DFT-LDA run on Sr4N2BrI (R-3m, no. 166) finished: volume = 24.1 Å³ per atom
r²SCAN+SOC run on CaAu2GaAl (I-4m2, no. 119), lattice parameters set to CaZn2GaAl values finished: density of states within about 0.2 eV of the Fermi level = 0.413 states/eV per atom